First-principles data

Task: estimate the AM05 result for WPt6Sn (P4/mmm).
Answer: electronic density of states near the Fermi level (within about 0.2 eV) 0.825 states/eV per atom

Task: estimate the DFT-LDA result for rhombohedral Pd3 Rh2 (R3̄m).
Answer: electronic density of states near the Fermi level (within about 0.2 eV) 1.746 states/eV per atom

Q: What does r2SCAN meta-GGA give for tetragonal Cu8 Ga1 (I4/mmm) (-1% [001] uniaxial strain)?
A: The electronic density of states near the Fermi level (within about 0.2 eV) is 0.311 states/eV per atom, the strain energy per atom is 0.174 meV/atom and the uniaxial stress (+ tensile, − compressive) is -0.405 GPa.

Task: estimate the r2SCAN meta-GGA result for Fe4Ga3Si (Im-3m).
Answer: electronic density of states near the Fermi level (within about 0.2 eV) 0.830 states/eV per atom, spin polarisation of the electronic states near the Fermi level -60.20 % and maximum local spin moment 2.116 μ_B

Task: estimate the r2SCAN meta-GGA result for tetragonal In1 Ru4 Zr5 (P4/mmm) (+2.4% [100] uniaxial strain) (remark: doubtful).
Answer: electronic density of states near the Fermi level (within about 0.2 eV) 0.336 states/eV per atom

Q: What does DFT-LDA give for trigonal Rh1 S4 Se2 V2 (P3m1)?
A: The electronic density of states near the Fermi level (within about 0.2 eV) is 0.707 states/eV per atom, the spin polarisation of the electronic states near the Fermi level is -23.69 % and the maximum local spin moment is 0.664 μ_B.

Q: What does TPSS give for V2WC2 (Cmc21)?
A: The electronic density of states near the Fermi level (within about 0.2 eV) is 0.546 states/eV per atom.

Task: estimate the HSE06 hybrid DFT result for orthorhombic Cd1 N1 Ta3 (Cmcm).
Answer: electronic density of states near the Fermi level (within about 0.2 eV) 0.251 states/eV per atom

Q: What does TPSS give for cubic Ag3 Pt1 (Pm3̄m) (at p = 4 GPa) (remark: doubtful: the k-mesh, or the interpolation on it, may be too coarse)?
A: The electronic density of states near the Fermi level (within about 0.2 eV) is 0.291 states/eV per atom and the average Fermi velocity is 8.375 10⁵ m/s.

Q: What does r2SCAN meta-GGA give for orthorhombic B3 In1 N3 P1 (Amm2)?
A: The electronic density of states near the Fermi level (within about 0.2 eV) is 0.319 states/eV per atom.

Q: What does r²SCAN+rVV10 give for orthorhombic Hf1 Ni2 Ru4 Zn1 (Amm2) (ε_biax = -0.75% in the (001) plane)?
A: The electronic density of states near the Fermi level (within about 0.2 eV) is 0.868 states/eV per atom, the strain energy per atom is 1.653 meV/atom and the direction-averaged in-plane stress σ_ip (positive for tension) is -2.577 GPa.

Q: What does DFT (PBEsol) give for monoclinic Ba2 Bi1 In1 P1 (P2₁/m) (at p = 0.5 GPa)?
A: The electronic density of states near the Fermi level (within about 0.2 eV) is 0.470 states/eV per atom.

Task: estimate the TM result for CrCu3 (Pmmn) (on the lattice of CrRh3).
Answer: electronic density of states near the Fermi level (within about 0.2 eV) 0.630 states/eV per atom, spin polarisation of the electronic states near the Fermi level 19.74 % and maximum local spin moment 3.355 μ_B

Task: estimate the HLE17 result for orthorhombic Cu1 Pt5 (Cmmm).
Answer: electronic density of states near the Fermi level (within about 0.2 eV) 1.013 states/eV per atom

Task: estimate the HSE06 hybrid DFT result for trigonal Co4 Fe2 Mn1 Pt2 (P3m1) (ε_biax = -2% in the (0001) plane) (remark: doubtful: the cells may be in different spin or electronic states, so their differences needn't come from the stated change).
Answer: electronic density of states near the Fermi level (within about 0.2 eV) 0.307 states/eV per atom, spin polarisation of the electronic states near the Fermi level -25.28 % and maximum local spin moment 3.634 μ_B

Task: estimate the vdW-DF2 result for orthorhombic Li1 Mo1 O1 P1 (Pmma) (ε_biax = -2.4% in the (100) plane) (remark: doubtful: the k-mesh, or the interpolation on it, may be too coarse).
Answer: electronic density of states near the Fermi level (within about 0.2 eV) 0.652 states/eV per atom

Task: estimate the r2SCAN meta-GGA result for hexagonal Cr1 P6 V2 (P6/mmm).
Answer: electronic density of states near the Fermi level (within about 0.2 eV) 0.900 states/eV per atom

Task: estimate the HSE06 hybrid DFT result for Ga3Al2N2Sb3 (Cm) (on the lattice of Ga3Al2N2As3).
Answer: electronic density of states near the Fermi level (within about 0.2 eV) 0.043 states/eV per atom

Task: estimate the DFT-LDA result for Ni7Sb (Fm-3m).
Answer: electronic density of states near the Fermi level (within about 0.2 eV) 1.438 states/eV per atom, spin polarisation of the electronic states near the Fermi level -49.02 % and maximum local spin moment 0.472 μ_B

Q: What does r²SCAN+rVV10 give for Rb2K2Pb2SnSi (Amm2)?
A: The electronic density of states near the Fermi level (within about 0.2 eV) is 0.655 states/eV per atom.

Q: What does DFT (PBEsol) give for trigonal C1 N1 Si2 Zr4 (P3̄m1) (cell parameters taken from Ti₄Si₂CN)?
A: The electronic density of states near the Fermi level (within about 0.2 eV) is 0.302 states/eV per atom, the Voigt–Reuss–Hill shear modulus is 157.5 GPa, the polycrystalline Young's modulus (Hill) is 416.4 GPa, the C11 is 508.0 GPa, the C12 is 283.5 GPa and the C13 is 338.9 GPa.

Q: What does LAK give for trigonal S2 Sn3 Te4 (P3m1)?
A: The electronic density of states near the Fermi level (within about 0.2 eV) is 0.168 states/eV per atom.

Q: What does r²SCAN+rVV10 give for tetragonal Al2 Fe1 Ir2 Mn1 Ti2 (P4̄m2) (cell parameters taken from Hf₂MnFeIr₂Al₂)?
A: The electronic density of states near the Fermi level (within about 0.2 eV) is 0.505 states/eV per atom, the spin polarisation of the electronic states near the Fermi level is 15.40 % and the maximum local spin moment is 3.952 μ_B.

Task: estimate the HSE06 hybrid DFT result for tetragonal Au1 Mg2 Sc2 (I4/mmm).
Answer: electronic density of states near the Fermi level (within about 0.2 eV) 0.467 states/eV per atom

Q: What does DFT-LDA give for tetragonal Co6 Ir1 Mo1 (P4/mmm)?
A: The electronic density of states near the Fermi level (within about 0.2 eV) is 1.589 states/eV per atom, the spin polarisation of the electronic states near the Fermi level is 13.73 % and the maximum local spin moment is 0.729 μ_B.

Task: estimate the mBEEF result for Hf5TaAg2 (P-4m2) (+2.4% uniaxial strain along [001]).
Answer: electronic density of states near the Fermi level (within about 0.2 eV) 0.922 states/eV per atom

Task: estimate the v2-sregTM result for BaPbTa2O6 (P4/mmm) (-2% biaxial strain in the (001) plane).
Answer: electronic density of states near the Fermi level (within about 0.2 eV) 0.324 states/eV per atom

Task: estimate the DFT (PBEsol) result for monoclinic Ge1 Si3 Ti4 (P2/m) (ε = +4.5% along [100], all other strain components zero).
Answer: electronic density of states near the Fermi level (within about 0.2 eV) 0.616 states/eV per atom, strain energy per atom 15.25 meV/atom and uniaxial stress (+ tensile, − compressive) 6.903 GPa

Task: estimate the DFT (PBEsol) result for hexagonal Al4 Pd2 Sc3 (P6̄).
Answer: electronic density of states near the Fermi level (within about 0.2 eV) 0.374 states/eV per atom, Voigt–Reuss–Hill shear modulus 54.33 GPa, polycrystalline Young's modulus (Hill) 139.1 GPa, C11 182.9 GPa, C12 59.38 GPa and C13 90.24 GPa

Q: What does HSE06+D3(BJ) give for HfZrMo2N4 (P3m1)?
A: The electronic density of states near the Fermi level (within about 0.2 eV) is 0.213 states/eV per atom.

Q: What does GAM give for hexagonal Al1 O1 Zr2 (P6₃/mmc)?
A: The electronic density of states near the Fermi level (within about 0.2 eV) is 0.578 states/eV per atom.

Q: What does r²SCAN+D3(BJ) give for monoclinic S4 Sn1 W1 (Cm)?
A: The electronic density of states near the Fermi level (within about 0.2 eV) is 0.254 states/eV per atom.